Simulation summary

crystal & symmetry & theory & remark & result \\
\hline
VMo & Imma & rev-vdW-DF2 & doubtful: it includes the strain energy of another functional's geometry & E_form -0.13 eV atom⁻¹ \\
Ag1 In2 Ni1 Pd1 & No. 156 & MACE-MPA-0 (machine-learned potential) & - & G_Hill 32.86 GPa; Hill-averaged Young's modulus 87.51 GPa; second-order elastic constant C11 130.2 GPa; second-order elastic constant C12 75.37 GPa; second-order elastic constant C13 50.90 GPa; second-order elastic constant C33 164.2 GPa \\